Calculated properties

We ran HSE06 on interstitial C in zinc-blende SiGe (F-43m) (an ordered alloy, charge +1, spin 1/2, about C2v symmetry, nucleus: Si with 4 Ge at 2.33 to 2.41 Å, 3.49 Å from the atom with the most spin, mean of 2 alike) (remark: sensitive to the k-mesh) and found that its Voronoi atomic spin population ρ is 0.033 electrons, its PAW-sphere s spin population of the atom is 0.004 electrons and its p-orbital spin population in the atom's PAW sphere is 0.014 electrons.
When an interstitial argon atom (Ar_i) in ferroelectric orthorhombic ZrO2 is calculated with HSE06 (remark: the carriers may be the host's own; a lower state may be missing; a charge may not be stable; this method missed its lab check on levels), the zero-phonon line (ZPL) for hole capture at q = -1 is 4.70 eV, the Franck–Condon shift for hole capture at charge -1 is 1.06 eV, the ⟨ħω⟩ (h⁺ capture, initial q = -1) is 62 meV, the lower bound to the Huang-Rhys S factor for hole capture at a centre in charge state -1 is 17.1, the classical hole capture barrier (q = -1) is 3.12 eV and the photoluminescence peak energy for radiative recombination of a valence-band hole with the defect in charge state -1 is 3.64 eV.